Simulation summary

## AcAg2F6 (C2/m, #12)
r²SCAN results
per-atom electron population of the occupied Ag(4d) states: 9.6
occupied Ag 4d band center relative to the Fermi level: -2.25 eV
per-atom electron population of the occupied Ac(6d) states: 0.8
occupied Ac 6d band center relative to the Fermi level: -4.30 eV
per-atom electron population of the occupied Ac(5f) states: 0.3
occupied Ac 5f band center relative to the Fermi level: -3.94 eV

## Sr2Zn5In (Cmcm, #63)
r²SCAN results
per-atom electron population of the occupied Zn(3d) states: 10
occupied Zn 3d band center relative to the Fermi level: -7.34 eV
per-atom electron population of the occupied In(5s) states: 1.7
occupied In 5s band center relative to the Fermi level: -5.43 eV
per-atom electron population of the occupied In(5p) states: 3.3
occupied In 5p band center relative to the Fermi level: -1.58 eV

## NaTl2InF6 (Fm-3m, #225)
r²SCAN results
per-atom electron population of the occupied In(5p) states: 0.6
centroid of the occupied In 5p PDOS (E_VBM = 0): -3.39 eV
per-atom electron population of the occupied F(2p) states: 5.7
centroid of the occupied F 2p PDOS (E_VBM = 0): -2.07 eV

## La2CoAu (Amm2)
r²SCAN results
per-atom electron population of the occupied La(5d) states: 2.3
occupied La 5d band center relative to the Fermi level: -2.01 eV
per-atom electron population of the occupied La(4f) states: 0.2
occupied La 4f band center relative to the Fermi level: -1.64 eV
per-atom electron population of the occupied Co(3d) states: 8.0
occupied Co 3d band center relative to the Fermi level: -1.50 eV

## La4BiTe2Se (P2/m, #10)
r²SCAN+rVV10 results
per-atom electron population of the occupied La(5d) states: 2.1
per-atom electron population of the occupied La(4f) states: 0.2
occupied La 4f band center relative to the Fermi level: -2.00 eV
per-atom electron population of the occupied Bi(6s) states: 1.5
occupied Bi 6s band center relative to the Fermi level: -10.99 eV
per-atom electron population of the occupied Bi(6p) states: 3.6

## Ca2Ni3IrGe4 (P-4m2, #115)
r²SCAN results
per-atom electron population of the occupied Ni(3d) states: 8.9
occupied Ni 3d band center relative to the Fermi level: -2.13 eV
per-atom electron population of the occupied Ir(5d) states: 8.2
occupied Ir 5d band center relative to the Fermi level: -3.28 eV
per-atom electron population of the occupied Ge(4s) states: 1.5
occupied Ge 4s band center relative to the Fermi level: -9.14 eV

## Fr2La6N2Te7 (C2/m, #12)
r²SCAN+rVV10 results
per-atom electron population of the occupied La(5d) states: 1.8
centroid of the occupied La 5d PDOS (E_VBM = 0): -2.15 eV
per-atom electron population of the occupied La(4f) states: 0.2
centroid of the occupied La 4f PDOS (E_VBM = 0): -0.96 eV
per-atom electron population of the occupied N(2p) states: 3.8
centroid of the occupied N 2p PDOS (E_VBM = 0): -1.40 eV

## Ba6Pd2I3Cl (C2/m)
r²SCAN+rVV10 results
per-atom electron population of the occupied Cl(3p) states: 5.8
occupied Cl 3p band center relative to the Fermi level: -6.54 eV

## K2HgI3Br (Ama2, #40)
r²SCAN+rVV10 results
per-atom electron population of the occupied K(3p) states: 6.0
centroid of the occupied K 3p PDOS (E_VBM = 0): -12.47 eV
per-atom electron population of the occupied Hg(5d) states: 10
centroid of the occupied Hg 5d PDOS (E_VBM = 0): -5.65 eV
per-atom electron population of the occupied I(5p) states: 5.6
centroid of the occupied I 5p PDOS (E_VBM = 0): -0.92 eV

## Nb2(PO4)3 (Pbcn, #60)
r²SCAN results
per-atom electron population of the occupied Nb(4d) states: 2.5
occupied Nb 4d band center relative to the Fermi level: -6.78 eV
per-atom electron population of the occupied P(3p) states: 1.0
occupied P 3p band center relative to the Fermi level: -8.74 eV
per-atom electron population of the occupied O(2p) states: 4.8
occupied O 2p band center relative to the Fermi level: -6.36 eV

## PaGeMoO6 (P-31c, #163)
r²SCAN+U results
per-atom electron population of the occupied Ge(4p) states: 0.9
centroid of the occupied Ge 4p PDOS (E_VBM = 0): -5.58 eV
per-atom electron population of the occupied Mo(4d) states: 4.0
centroid of the occupied Mo 4d PDOS (E_VBM = 0): -2.52 eV
per-atom electron population of the occupied O(2p) states: 4.8
centroid of the occupied O 2p PDOS (E_VBM = 0): -3.41 eV

## Ca5As8 (C2/m, #12)
r²SCAN+rVV10 results
per-atom electron population of the occupied As(4s) states: 1.7
centroid of the occupied As 4s PDOS (E_VBM = 0): -10.28 eV
per-atom electron population of the occupied As(4p) states: 4.1
centroid of the occupied As 4p PDOS (E_VBM = 0): -2.22 eV

## CuNb3O8 (P2_1/c, #14)
r²SCAN results
per-atom electron population of the occupied Cu(3d) states: 9.6
centroid of the occupied Cu 3d PDOS (E_VBM = 0): -0.68 eV
per-atom electron population of the occupied Nb(4d) states: 2.5
centroid of the occupied Nb 4d PDOS (E_VBM = 0): -6.13 eV
per-atom electron population of the occupied O(2p) states: 4.9
centroid of the occupied O 2p PDOS (E_VBM = 0): -5.01 eV

## Cr3RuN (Pm-3m, #221)
r²SCAN results
per-atom electron population of the occupied Cr(3d) states: 4.8
occupied Cr 3d band center relative to the Fermi level: -2.44 eV
per-atom electron population of the occupied Ru(4d) states: 7.4
occupied Ru 4d band center relative to the Fermi level: -2.20 eV
per-atom electron population of the occupied N(2p) states: 4.2
occupied N 2p band center relative to the Fermi level: -6.36 eV

## Sc2Pt2Ge3 (Cmcm, #63)
r²SCAN results
per-atom electron population of the occupied Ge(4p) states: 3.1
occupied Ge 4p band center relative to the Fermi level: -4.24 eV

## Sr2MgGa4Sn3 (P-4m2)
r²SCAN results
per-atom electron population of the occupied Ga(4s) states: 1.3
occupied Ga 4s band center relative to the Fermi level: -6.34 eV
per-atom electron population of the occupied Ga(4p) states: 2.5
occupied Ga 4p band center relative to the Fermi level: -3.21 eV
per-atom electron population of the occupied Sn(5s) states: 1.3
occupied Sn 5s band center relative to the Fermi level: -7.94 eV

## NaGdCr2O8 (I-4m2)
r²SCAN results
per-atom electron population of the occupied O(2p) states: 4.7
centroid of the occupied O 2p PDOS (E_VBM = 0): -2.02 eV

## Fr2LiAsO4 (Cmc2_1, #36)
r²SCAN results
per-atom electron population of the occupied As(4s) states: 0.5
centroid of the occupied As 4s PDOS (E_VBM = 0): -7.48 eV
per-atom electron population of the occupied As(4p) states: 1.2
centroid of the occupied As 4p PDOS (E_VBM = 0): -3.73 eV
per-atom electron population of the occupied O(2p) states: 5.1
centroid of the occupied O 2p PDOS (E_VBM = 0): -1.49 eV

## Ti2VTe4 (Cm, #8)
r²SCAN results
per-atom electron population of the occupied Ti(3d) states: 2.8
centroid of the occupied Ti 3d PDOS (E_VBM = 0): -2.14 eV
per-atom electron population of the occupied V(3d) states: 3.9
centroid of the occupied V 3d PDOS (E_VBM = 0): -1.58 eV
per-atom electron population of the occupied Te(5s) states: 1.8
centroid of the occupied Te 5s PDOS (E_VBM = 0): -11.70 eV

## BaTiP2S8 (P-3, #147)
r²SCAN results
per-atom electron population of the occupied Ba(5p) states: 6.0
centroid of the occupied Ba 5p PDOS (E_VBM = 0): -12.21 eV
per-atom electron population of the occupied Ti(3d) states: 2.6
centroid of the occupied Ti 3d PDOS (E_VBM = 0): -2.77 eV
per-atom electron population of the occupied P(3p) states: 2.8
per-atom electron population of the occupied S(3p) states: 4.6

## Y6IrZn5 (Cmmm, #65)
r²SCAN results
per-atom electron population of the occupied Y(4d) states: 2.4
occupied Y 4d band center relative to the Fermi level: -1.96 eV
per-atom electron population of the occupied Ir(5d) states: 8.1
occupied Ir 5d band center relative to the Fermi level: -2.63 eV
per-atom electron population of the occupied Zn(3d) states: 9.9
occupied Zn 3d band center relative to the Fermi level: -7.27 eV

## Ba2MgIn3Sn4 (P-4m2)
r²SCAN results
per-atom electron population of the occupied Sn(5s) states: 1.5
occupied Sn 5s band center relative to the Fermi level: -7.42 eV
per-atom electron population of the occupied Sn(5p) states: 3.1
occupied Sn 5p band center relative to the Fermi level: -2.69 eV

## FeCo (Imma, #74)
r²SCAN results
per-atom electron population of the occupied Fe(3d) states: 6.7
occupied Fe 3d band center relative to the Fermi level: -3.19 eV
per-atom electron population of the occupied Co(3d) states: 7.7
occupied Co 3d band center relative to the Fermi level: -3.01 eV

## NiPdAu2 (P4/mmm)
r²SCAN results
per-atom electron population of the occupied Ni(3d) states: 8.8
occupied Ni 3d band center relative to the Fermi level: -1.45 eV
per-atom electron population of the occupied Pd(4d) states: 9.4
occupied Pd 4d band center relative to the Fermi level: -2.08 eV
per-atom electron population of the occupied Au(5d) states: 9.7
occupied Au 5d band center relative to the Fermi level: -4.38 eV